Simulation summary

intermetallic Mn$_2$Pd$_5$Sn (Pbam)
functional: r²SCAN
formation energy: -0.5 eV per atom

silver zinc bromide Ag$_2$ZnBr$_4$ (Fd$\bar{3}$m)
functional: r²SCAN
formation energy: -0.7 eV per atom

1T-palladium ditelluride, non-spin-polarized
functional: r2SCAN+rVV10
formation energy: -0.3 eV per atom
experimental value: PdTe2 (P-3m1): formation enthalpy -75.75 kJ/mol, or -0.2617 eV/atom (298.15 K, solution calorimetry)

praseodymium iridium germanide PrIrGe (P4/nmm)
functional: r²SCAN
formation energy: -0.9 eV per atom

thallium(I) tellurite (P2$_1$/c)
functional: r²SCAN
formation energy: -1.0 eV per atom

germanium(II) sulfide (R$\bar{3}$m)
functional: r2SCAN+D4
formation energy: -0.3 eV per atom
experimental value: GeS (Pnma): formation enthalpy -69 kJ/mol (298 K)

Ni8Zn3Ga3Sn10 (R3m)
functional: OFR2
formation energy: -0.2 eV per atom

zinc-blende GeSi
functional: r2SCAN+rVV10
formation energy: 0.0 eV per atom